MoTe2 in P-6m2, hexagonal, 2D sheet, 1L by DFT-LDA (remark: doubtful) -> electron effective mass m* 0.57 m₀